DFT results

Formula, Case, Method, Result
a 4-atom Pt cluster on Cu(100), lowest heaped or upright form, r2SCAN+rVV10, "shortest Pt-Pt bond length in the cluster 2.56 Å; shortest distance to a surface Cu atom 2.43 Å; Bader charge transfer from the cluster to the support (positive when the cluster loses electrons) -1.22 e; net spin magnetization of the cluster by Hirshfeld partitioning 0.0 μB; cluster–support adhesion energy, E_adh (gas-phase cluster fixed in the adsorbed geometry as reference, positive for binding) 10.59 eV"
Pt3 cluster adsorbed on monolayer WSe₂, lowest heaped or upright form, r2SCAN+rVV10, "shortest Pt-Pt bond length in the cluster 2.44 Å; shortest distance to a surface Se atom 2.37 Å; Bader charge transfer from the cluster to the support (positive when the cluster loses electrons) -0.17 e; net spin magnetization of the cluster by Hirshfeld partitioning 0.0 μB; cluster–support adhesion energy, E_adh (gas-phase cluster fixed in the adsorbed geometry as reference, positive for binding) 2.97 eV"